DFT results

Calculations on tetragonal ScZrN2 (space group P4/mmm) with DFT-PBEsol yield a calculated density of 5.96 g/cm³, an E_hull (compound itself excluded from the hull) of -7 meV/atom and a DOS at the Fermi level of 0.22 per eV per atom.